Computed values

With PBEsol, we obtain for a free-standing (0001) slab, 0.79 nm thick, of Co (space group P6₃/mmc) (4 atomic layers, with 9.6 O atoms/nm² adsorbed in an ordered layer on the top face) (remark: not checked against measurements) an E_ads per O atom (vs. ½ O₂, negative = exothermic, ZPE excluded) of -2.50 eV.
With PBEsol on rescaled r2SCAN geometries, we obtain for a free-standing (100) slab, 1.28 nm thick, of nickel silicide (NiSi) (space group Pnma) (20 atomic layers, both faces Si-terminated and cut 0.87 Å above the next Ni layer, with 5.4 O atoms/nm² adsorbed in an ordered layer on the top face) (remark: not checked against measurements) an E_ads per O atom (vs. ½ O₂, negative = exothermic, ZPE excluded) of -3.20 eV.
With r2SCAN, we obtain for a free-standing (112) slab, 0.66 nm thick, of niobium phosphide (NbP) (space group I4₁md) (6 atomic layers, unlike faces with the top one Nb-terminated, with 3.4 O atoms/nm² adsorbed in an ordered layer on the top face) (remark: not checked against measurements; for the clean film: magnetic here, unlike the bulk, perhaps spuriously) an E_ads per O atom (vs. ½ O₂, negative = exothermic, ZPE excluded) of -4.15 eV.
Calculations on a free-standing (111) slab, 0.68 nm thick, of Pt (space group Fm3̄m) (3 atomic layers, with 7.5 O atoms/nm² adsorbed in an ordered layer on the top face) with PBEsol (remark: not checked against measurements) yield an E_ads per O atom (vs. ½ O₂, negative = exothermic, ZPE excluded) of -1.28 eV.